Simulation summary

Within HSE06 hybrid DFT, Pd on Al's site in Al8SbAs7 in F-43m (an ordered alloy, on the 16e site with 3 As + 1 Sb neighbours at a mean 2.49 Å) (remark: less sure for a partly filled d or f shell; a charge may not be stable; a lower state may be missing) is found to have a (-2/-1) double acceptor level above the valence band of 1.55 eV and a (-2/-1) double acceptor level below the conduction band of 0.11 eV. Within HSE06 hybrid DFT, N on O's site next to a vacancy of Ga in β-Ga2O3 in C2/m (on the Ga site with 4 O neighbours at a mean 1.84 Å and the O site with 3 Ga neighbours at a mean 1.87 Å, net spin 0 μB at charge -2 and 1 μB at charge -3) (remark: one charge is never the lowest (negative U); the pair isn't bound at some charges) is found to have a (-3/-2) triple acceptor level above the valence band of 2.97 eV and a (-3/-2) triple acceptor level below the conduction band of 1.24 eV.